Q: What does r²SCAN-D4/SMD//B3LYP-D4 with no outer waters give for the aqueous conversion of [Sr(C2H4NO2)(H2O)7]⁺ (dodecahedral, singlet, ligand bound by 1 carboxyl O) to [Sr(C2H4NO2)(H2O)5]⁺ (pentagonal bipyramidal, singlet, ligand bound by 1 amine N and 1 carboxyl O) (balanced by liquid water; ligand, in any protonation state: glycinate) (remark: not checked against measurements)?
A: The Gibbs energy change under standard-state conditions at 25 °C is 14.4 kJ/mol.

Q: What does r²SCAN give for an H atom (of a hydroxyl; nearest O at 0.973 and 1.96 Å; its O has Zn at 2.05 Å (which has 3 O), In at 2.14 Å (5 O)) at interstitial H (charge -1; as a hydroxyl; nearest metals Zn at 2.6 Å, In at 2.8 Å, Ga at 2.9 Å, Ga at 2.9 Å and In at 3.1 Å) in low-density amorphous InGaZnO₄ (5.53 g/cm³) (remark: such values missed their lab check, which had only other elements; a learned potential made the glass; it may ionize in a larger cell; metals trap two of the electrons, and in HSE06 such forms are almost never as stable as charge +1)?
A: The nuclear quadrupole coupling constant C_Q of ²H is 0.270 MHz and the EFG asymmetry parameter η is 0.03.

Task: estimate the transition-state theory on HSE06-D3(BJ)//r²SCAN+rVV10 result for the reaction [C5H7O2]* + MoO2Cl2 → Cl* + [C5H7O2]MoO2Cl* at a full inhibitor layer of acetylacetone (enol) (bound by Hacac + OH* → C5H7O2* + H2O; 3.0 per nm²), less one molecule per cell, on hydroxylated monoclinic ZrO₂(1̄11) with 4.5 bridging OH nm⁻² (A = 1.33 nm², P = 10 Pa) (remark: not checked against measurements; the product can fall back, so it assumes a further step that takes 1 s; the reference layer relaxed to a lower form; with estimated vibrations).
Answer: log10(net TOF / s⁻¹) at 250 °C, without competing reactions -8.7, log10(net TOF / s⁻¹) at 400 °C, without competing reactions -9.3 and log10(net TOF / s⁻¹) at 550 °C, without competing reactions -10.3

Task: estimate the PBEsol result for Al3 supported on 4H-SiC(0001) with one H bonded to every surface Si atom (most stable configuration found, no reaction with the surface) (remark: the same calculation in r2SCAN+rVV10 missed its lab check; a cluster changed between flat and heaped in this method; the flat form isn't level).
Answer: cluster binding energy per atom vs. separated adatoms on the surface (positive = bound) 1.00 eV, dissociation energy for loss of one atom as an isolated adatom 1.80 eV, energy per atom above the bulk-metal reference 2.24 eV and binding energy per atom relative to free atoms (positive = bound) 1.57 eV

Q: What does ωB97M-V//ωB97X-D3(BJ) give for gaseous Ir(MeCp)(cod) (name: (1,5-cyclooctadiene)(methylcyclopentadienyl)iridium) (remark: the ion is at best metastable)?
A: The C 2p AO contribution to the excess-electron MO (optimized anion) is 42 %, the Ir 5d AO contribution to the excess-electron MO (optimized anion) is 38 %, the Ir 6s AO contribution to the excess-electron MO (optimized anion) is 6 %, the excess-electron MO fraction outside the free atoms' occupied AO shells (optimized anion) is 6 % and the root-mean-square (RMS) radius of the orbital occupied by the extra electron in the geometry-optimized anion is 2.2 Å.

Q: What does transition-state theory on r²SCAN+rVV10 (no better than guessing on published processes) give for the initial uptake of (tert-butylimido)tris(dimethylamido)tantalum after the inhibitor aniline (100 Pa; a full layer wherever it stays) on W(110) (bare) against a-Si₃N₄ terminated by NH₂ at 4.3 per nm² and NH at 4.3 per nm² (10 Pa precursor partial pressure) (remark: this method missed its lab check on sticking probabilities; first steps on ideal surfaces, not a film's selectivity; one patch of a glass that a learned potential made; the slab has a lower form; this approach missed its lab check on selectivity; uptake on W(110) is rough)?
A: The log10(R_W(110)/R_Si₃N₄) for uptake at 150 °C is -0.7, the log10(R_W(110)/R_Si₃N₄) for uptake at 250 °C is -1.0 and the log10(R_W(110)/R_Si₃N₄) for uptake at 350 °C is -1.2.

Q: What does RPBE on rescaled r²SCAN geometries give for a free-standing 0.23 nm thick (111) film of cubic aluminum (space group Fm3̄m) (1 monolayer)?
A: The g(EF), electronic density of states per atom at the Fermi level is 0.632 states/(eV atom).

Task: estimate the r²SCAN ΔSCF on r²SCAN+rVV10 geometries result for a surface Mo atom (bonded to 10 Mo, and to 2 C and Mo of the adsorbate; 0.1 Å above the adsorbate-free surface's top heavy atom) beside the adsorbed product of the step Mo(CO)6 → Mo(CO)5* + CO* on bare (110)-oriented molybdenum surface (θ = 0.89 nm⁻²) (remark: its lab check passed, but had no case like this; the product may have lower forms).
Answer: Mo 3d5/2 core-electron binding energy (CEBE) from EF on a scale anchored to one measured line 227.87 eV, EB(Mo 3d5/2) − EB(substrate Mo 3d5/2) -0.03 eV, Mo 3d5/2 CLS in the initial-state approximation, relative to the substrate peak -0.02 eV and Mo 3d5/2 XPS shift due to final-state effects, measured from the substrate's own peak -0.01 eV

Task: estimate the RPBE-D3//r²SCAN+rVV10 result for MeOH adsorbed on α-quartz SiO2(0001) with 9.7 geminal silanols per nm² (0.70 intact molecules per nm²) (remark: the same calculation in r2SCAN+rVV10 missed its lab check).
Answer: adsorption energy (negative if bound) -0.50 eV

Q: What does rev-vdW-DF2 give for AlMeCl2 adsorbed on bare W(110) (0.88 intact molecules per nm²) (remark: the same calculation in r2SCAN+rVV10 missed its lab check; counts from the monomer, though the vapour can be largely dimers; at best metastable, as a reacted form is lower in r2SCAN+rVV10)?
A: The adsorption energy (negative if bound) is -2.39 eV.

Q: What does HSE06 ΔSCF on r²SCAN+rVV10 geometries give for an N atom (bonded to 2 C and Si, and to Si of the surface) of intact adsorbed SiMe3(NMe2) on bare (0001)-oriented β-Si₃N₄ surface (θ = 0.67 nm⁻²) (remark: its lab check passed, but had no case like this; the surface is metastable, as it has a lower form; at best metastable, as a reacted form is lower)?
A: The N 1s core ionization energy (relative to the vacuum level of the surface with no adsorbate, calibrated using one experimental peak) is 405.82 eV and the EB(N 1s) − EB(substrate N 1s) is 3.17 eV.

Q: What does r²SCAN give for Al substituting for Si at the Σ11 (113)[1-10] symmetric tilt grain boundary in fluorite CoSi2 (one solute atom per 0.94 nm²) (remark: not checked against measurements; the host has moments that may be an artifact; the fracture surfaces are metastable)?
A: The ΔW_sep per solute atom (Rice-Wang), solute at the most stable site of either fracture surface, negative for embrittlement is 0.20 eV, the segregation-induced change in ideal work of fracture per unit area, solute at its most stable site on either fracture surface is 0.03 J/m^2 and the segregation energy at the free surface for the solute in its preferred site on either fracture surface, zero at a substitutional site in bulk CoSi₂ (negative = segregates) is -0.44 eV.